Formula	Space group	System	Method	CQ(¹⁴N) [MHz]	Voronoi atomic spin population ρ [electrons]
beta-Si3N4	P63/m	C on N's site next to Ge on Si's site, charge 0, spin 1/2, on the N site with 3 Si at a mean 1.73 Å, about Cs symmetry, nucleus: N with 3 Si at 1.74 to 1.75 Å, 2.84 Å from the atom with the most spin, mean of 2 alike	r2SCAN on HSE06 geometries	-1.89	0.066